Calculated properties

Tl4Au3Te4 (space group C2/m), (1 1 -1) slab; r2SCAN+rVV10; WF: 4.7 eV
Ac2Au (space group Pnma), (1 1 2) slab; r²SCAN; WF: 3.0 eV
IrPt3Si2 (space group Pmmm), (1 1 0) slab; r²SCAN; WF: 5.1 eV
Nb5Si3 (space group I4/mcm), (213) surface; r²SCAN; WF: 4.1 eV